SevenNet-0 (machine-learned potential) gives the (11$\bar{2}$0) face of ordered Mg$_{0.5}$Cd$_{0.25}$Zn$_{0.25}$O [R$\bar{3}$m] (6.1 Å thick film) an E$_{surf}$ of 1.47 J/m².

GGA-PBEsol predicts that the (010) face of ordered In$_{0.5}$Ga$_{0.5}$P$_{0.25}$As$_{0.75}$ [Cm] (4.1 Å thick film) has a mean distance to the closest neighbouring atom of 2.413 angstrom, a film thickness (nucleus to nucleus) of 2.850 angstrom and a min. internuclear distance of 2.289 angstrom.

r2SCAN+D4 gives the (0001) face of Ag$_2$In$_3$ [P$\bar{3}$m1] (5.8 Å thick film) (remark: doubtful) an electronic density of states near the Fermi level (within about 0.2 eV) of 0.238 states/eV per atom.

GGA-PBE predicts that Os [P6$_3$/mmc] has an electronic density of states near the Fermi level (within about 0.4 eV) of 0.605 states/eV per atom.

r²SCAN gives HfNbCN [R3m] a calculated bandgap of 0.00 eV.

PBE+D3(BJ) gives a free-standing 2D crystal of ordered Hf$_{0.25}$Ti$_{0.75}$NCl [Cmm2] (1-layer) (remark: doubtful) an electron affinity χ of 5.72 eV.

PET-OMat-S (machine-learned potential) gives ordered Hf$_{0.75}$Zr$_{0.25}$Mn$_2$ [P3m1] a volume per atom of 14.1 Å³ per atom.

SevenNet-0 (machine-learned potential) predicts that Se substituting for S in LaCuOS [P4/nmm] (1 in 8) has a substitution energy E$_{sub}$ of 0.11 eV.

r²SCAN predicts that the (001) face of pyrite-type HAlO$_2$ (11.9 Å thick film) has an electron affinity χ of 2.29 eV.

r2SCAN+D3(BJ) gives Hg at the Ga position (HgGa) (site 2 of 8) in ordered GaSe$_{0.75}$S$_{0.25}$ [P3m1] (Hg doping level: 12.5%) (remark: doubtful) a M$_{tot}$ per cell of 0.259 μ_B and a largest on-site spin moment of 0.107 μ_B.

MACE-MPA-0 (machine-learned potential) predicts that a neutral Bi vacancy (VBi) in Au$_2$Bi [Fd$\bar{3}$m] (24-atom cell, Au-rich growth conditions) has a defect formation enthalpy ΔH$_f$ of 0.45 eV.

LDA gives a 2D sheet of GeBiSbTe4 [R3m] (2-layer) a calculated minimum direct energy gap of 0.513 eV. When bulk GeBiSbTe4 (trigonal, R-3m) is measured, the band gap is 0.2 eV.

GGA-PBE gives a neutral Ge vacancy (VGe) (site 3 of 3) in ordered Ge$_{0.375}$Si$_{0.625}$ [Pmm2] (32-atom cell, Ge-rich growth conditions) (remark: doubtful: it includes the strain energy of another functional's geometry) a defect formation enthalpy ΔH$_f$ of 3.07 eV.

PBE0@PBE gives the (11$\bar{2}$0) face of RbO$_3$Br [R3m] (6.1 Å thick film) an ionisation energy of 8.08 eV.

GGA-PBEsol predicts that the (010) face of SrCaSn [Pnma] (5.1 Å thick film) (remark: doubtful) has a work function φ of 2.59 eV.

PBE+D3(BJ) predicts that a free-standing 2D crystal of ordered MoSe$_{1.4}$Te$_{0.6}$ [Cm] (1-layer) has a calculated bandgap of 1.41 eV.

GGA-PBE gives CoMg$_4$O$_5$ [Immm] a theoretical density of 4.101 g cm⁻³, a mean distance to the closest neighbouring atom of 2.110 angstrom, a lattice constant a of 2.991 angstrom, a cell parameter along the b axis of 4.249 angstrom, a unit cell dimension c of 15.05 angstrom and an average bond length from Mg to its 6 closest atoms of 2.118 angstrom.

HSE gives MgAlInS$_4$ [Imma] (remark: doubtful: it includes the strain energy of another functional's geometry) an energy of mixing ΔE$_{mix}$ (reference states: MgIn$_2$S$_4$ and MgAl$_2$S$_4$, both in space group Fd$\bar{3}$m) of 18.77 meV per atom.

HSE gives the (111) face of Ge (16.6 Å thick hydrogen-passivated film) a calculated minimum direct energy gap of 0.840 eV.

r2SCAN+rVV10 predicts that the (11-20) surface of Co3Ge2 [P-6m2] (7.9 Å film) has an electronic density of states near the Fermi level (within about 0.2 eV) of 0.723 states/eV per atom, a spin polarization around the Fermi energy of -34.10 % and a largest on-site spin moment of 1.714 μ_B.

GGA-PBE predicts that the (11$\bar{2}$0) face of L11 CuNi (6.2 Å thick film) has a work function φ of 4.49 eV.

GGA-PBE predicts that the (010) face of Hf$_4$CN$_3$ [C2/m] (6.5 Å thick film) has a work function φ of 3.46 eV.

r2SCAN+rVV10 predicts that the (100) face of ZrO$_2$ [Pca2$_1$] (13.1 Å thick film) (remark: doubtful: the cells may differ in a second way, such as a distortion that only some of them made, so their differences needn't come from the stated change) has an ionisation energy of 7.59 eV.

LDA predicts that the (0001) face of rhombohedral Sb [R$\bar{3}$m] (18.4 Å thick film) (remark: doubtful: the k-mesh, or the interpolation on it, may be too coarse) has a work function φ of 4.52 eV. Experiment gives Sb (R-3m) a work function of 4.56 eV (approximate, photoelectric threshold).